Compound; Space group; System; Functional; Electron affinity [eV]
Ca10(PO4)6Se; P-3; (01-11) surface, ending in half a plane of O over half a plane of Ca, half a plane of O and O, from the bulk band edges; hybrid DFT (HSE06); 0.43
Ca5Sb2As2(100) slab; Cmce; terminated by As over 2 Ca, from the bulk band edges; hybrid DFT (HSE06); 3.86
K6CoS4 (potassium cobalt sulfide); P6_3mc; (10-10) surface plane, terminated by K over 2 K, from the bulk band edges; r2SCAN+rVV10; 0.61
Na2PdCl4 (sodium palladium chloride); P4/ncc; (101) surface plane, terminated by Cl over Cl, from the bulk band edges; hybrid DFT (HSE06); 4.40
Sr4ScMoO8 (strontium scandium molybdenum oxide); P2/m; (001) surface plane, terminated by 2 O over 2 Sr, from the bulk band edges; r2SCAN+U; 2.16
Ruddlesden–Popper Sr3Ti2O7(001) slab; I4/mmm; terminated by O over Sr, from the bulk band edges; hybrid DFT (HSE06); 1.20
Ba4TiP4 (barium titanium phosphide); P-43n; (210) surface plane, terminated by BaP (out of Ba5P) over 3 Ba (out of Ba5P), BaP (out of Ba2P), BaP5, Ti, Ba5P (out of Ba5P2) and Ba2P5, from the bulk band edges; r2SCAN+rVV10; 1.89
InAlP2; I-42d; (110) surface, ending in P over InAl, from the bulk band edges; hybrid DFT (HSE06); 3.58
Zn4SeS3(11-20) slab; R3m; terminated by Zn4SeS3 over Zn4SeS3, from the bulk band edges; DFT (r2SCAN); 3.79
In2AsP(001) slab; P-4m2; terminated by a half layer of In over As, from the bulk band edges; r2SCAN+rVV10; 4.22
rossite CaV2O6·4H2O(001) slab; -; terminated by H over H and O, from the bulk band edges; DFT (r2SCAN); 5.34
Al2BiSb (aluminum bismuth antimonide); I-42d; (110) surface plane, terminated by Al2BiSb over Al2BiSb, from the bulk band edges; hybrid DFT (HSE06); 3.61